Simulation summary

[DFT-PBEsol] tungsten monocarbide in P6̄m2, #187, randomly placed W vacancies, W-site fraction 6%, overall site fraction 2.9/100: typical spacing from one tungsten atom to the closest other tungsten atom = 2.81 Å, typical nearest-neighbor distance from W to C = 2.14 Å, typical spacing from one carbon atom to the closest other carbon atom = 2.76 Å
[DFT-PBEsol] tungsten silicide in I4/mmm, #139, antisite disorder, chemical long-range order 0.90 on a scale from 0 for random to 1 for ordered: typical spacing from one tungsten atom to the closest other tungsten atom = 3.16 Å, typical nearest-neighbor distance from W to Si = 2.58 Å, typical spacing from one silicon atom to the closest other silicon atom = 2.59 Å
[DFT-PBEsol] amorphous Al5W, melt-quenched (remark: a learned potential made the glass): representative W-to-nearest-W distance = 2.74 Å, typical distance from W to its nearest Al neighbor = 2.61 Å, representative Al-to-nearest-Al distance = 2.62 Å
[DFT-PBEsol] TaC in Fm-3m, randomly placed W atoms on Ta sites, 12.0 per 100 lattice sites, or 24% of the Ta sites: typical spacing from one tungsten atom to the closest other tungsten atom = 2.96 Å, typical nearest-neighbor distance from W to Ta = 3.02 Å, typical nearest-neighbor distance from W to C = 2.14 Å, typical spacing from one tantalum atom to the closest other tantalum atom = 3.10 Å, typical nearest-neighbor distance from Ta to C = 2.19 Å, typical spacing from one carbon atom to the closest other carbon atom = 3.09 Å